Calculated properties

## corundum (aluminum oxide), Mg_Al-C_Al, charge +1, spin 1/2, about C1 symmetry, nucleus: O with 4 Al at 1.84 to 1.98 Å, 2.61 Å from the atom with the most spin
r²SCAN on HSE06 geometries results
remark: in a test radical the isotropic part was over 25% off the all-electron value
isotropic ¹⁷O hyperfine coupling a: -2.72 MHz
axial ¹⁷O hyperfine coupling b (A∥ = a + 2b): -4.61 MHz

## perovskite-phase BaTiO₃ with Bi occupying 2 of the Ba sites and Sc occupying 2 of the Ti sites in 8 formula units, unstressed Cm phase, single quasi-random configuration, pseudocubic frame with a ≤ b ≤ c
LDA results
remark: not checked against measurements
lattice constant a: 3.950 Å
lattice constant b: 3.950 Å
lattice constant c: 4.059 Å
volume per formula unit: 63.33 Å³
mean bond angle at the anions that join octahedra: 169.7 degrees
largest deviation of a cell angle from 90°: 0.4 degrees

## Ge at the (10-12)[1-210] symmetric tilt grain boundary in hcp Ru, one solute atom per 0.69 nm²
r²SCAN results
remark: only its sign was checked against measurements
Rice-Wang change in the work of separation per solute atom (negative if embrittling) (solute at its most stable site on either fracture surface): -1.49 eV
change in the work of separation per area (solute at its most stable site on either fracture surface): -0.35 J/m²

## zinc-blende GaAs (F-43m), C on As's site next to a vacancy of As, charge -1, spin 1/2, about C1 symmetry, nucleus: Ga with 3 As at 2.50 to 2.61 Å and 1 Ga at 2.84 Å, 3.56 Å from the atom with the most spin
DD-PBE0 on HSE06 geometries results
remark: this charge is never the stable one
net spin on the atom (in its Voronoi cell): 0.047 electrons

## fluorine-passivated β-Ga₂O₃(010) with 11.6 fluorine atoms per nm², ligand transfer F* + Zn(CH3)2 → CH3* + ZnF(CH3), which hands CH3 to a top Ga atom (originally bonded to 3 F and 2 O), A = 1.37 nm² per surface cell
r²SCAN+rVV10 results
remark: the product has a lower form; the surface is metastable, as it has a lower form
length of the new C-Ga bond in the product: 1.94 Å

## rutile germania, Al_Ge-Al_Ge, charge -1, spin 1/2, about Cs symmetry, nucleus: O with 2 Ge at 1.85 to 1.88 Å and 1 Al at 1.88 Å, 2.65 Å from the atom with the most spin, mean of 2 alike
r²SCAN on HSE06 geometries results
remark: in a test radical the isotropic part was over 25% off the all-electron value
isotropic ¹⁷O hyperfine coupling a: -4.71 MHz
axial ¹⁷O hyperfine coupling b (A∥ = a + 2b): -6.53 MHz

## clean tungsten (110) surface, ordered monolayer of the carboxylic acid C13H26O2 (R-COOH → RCOO* + ½ H2, R = dodecyl), molecules packed at 4.72 per nm², 1 to a cell
r²SCAN+rVV10 on rev-vdW-DF2 geometries results
remark: this kind of calculation missed its lab check; such changes were mostly too negative; a carboxylate has bent over, and binds through its carbon too
change in work function on coating: -1.30 eV

## (101) surface of α-cristobalite SiO₂ with 4.9 Q³ silanols/nm², band of the bend of OH bonded to La and Si (the 2nd highest in wavenumber of 3 such; one mode per cell) at the reacting site before the step La-O-H* + Hf(NMe2)4 → La-O-Hf(NMe2)3* + HNMe2 (earlier: LaCp3 binds at O-H and loses Cp as CpH, then H2O replaces the grafted group's Cp with OH, releasing CpH (twice)), A_cell = 1.6 nm²
rev-vdW-DF2 results
remark: not checked against measurements; other bonds also changed, which the equation doesn't show
infrared intensity (per cell, field normal to the surface): 30 km/mol